First-principles data

Within a mean-field microkinetic model on optB88-vdW//rev-vdW-DF2 (worse than guessing on published processes), thermal ALD of TaN on N-terminated ε-TaN(10-11) from TaCl5, then NH3 (doses: 10 Pa for 2 s then 100 Pa for 10 s, with 5 s purges) (remark: this model missed its lab check; the model lacks some of a nitride's states, so a lack of growth may be false; self-limited growth, off the film's composition) is found to have a net growth per cycle of nitrogen at a deposition temperature of 400 °C of 0.23 atoms/nm² and a net growth per cycle of tantalum at a deposition temperature of 400 °C of 0.16 atoms/nm².